Within r2SCAN, a (011)-oriented Rh4HoSi2 surface (Pnma) is found to have a surface energy per unit area of 1.97 J/m2.